Crystal, Symmetry, System, Functional, Remark, Result
the reaction H2* + I* → HI* + H* on Mo/Si-terminated tetragonal MoSi2(110), -, -, RPBE//rev-vdW-DF2, not checked against measurements, reaction energy (each species adsorbed separately) 1.34 eV
nickel at the coincidence-lattice interface of molybdenum (110) with the nitrogen-terminated (111) face of TiN, -, "0.98 nm² of interface per solute atom, surface cell ratio 14:13, relative rotation 0.8°, residual TiN strain 0.2% / -2.7%", RPBE, "not checked against measurements; an idealized interface, with no sites tried inside the TiN", segregation energy from a substitutional site in bulk Mo (negative if bound) (most stable site) -0.52 eV
a single Mg adatom at a B step (with a triangular microfacet) of Pt(111), -, -, RPBE, the same calculation in r2SCAN+rVV10 missed its lab check on barriers; the program warned about an electronic state, "hopping barrier along the step's foot 0.210 eV; barrier for descending the step by a hop, from its upper edge 0.427 eV; barrier for descending the step by exchange, from its upper edge 0.673 eV; Ehrlich-Schwoebel barrier by exchange (descent saddle less terrace saddle) 0.621 eV"
HfZrO4, Pc, "Sc on Hf's site next to a vacancy of O, on the O site with 2 Hf + 1 Zr neighbours at a mean 2.11 Å, net spin 1 μB at charge -2 and 0 μB at charge -3, in a metastable form at charge -2", DFT-r2SCAN, "the pair isn't bound at some charges; such barriers missed their lab check, and real ones can be far lower", classical capture barrier from the configuration-coordinate curves (electron capture at charge -2) 0.21 eV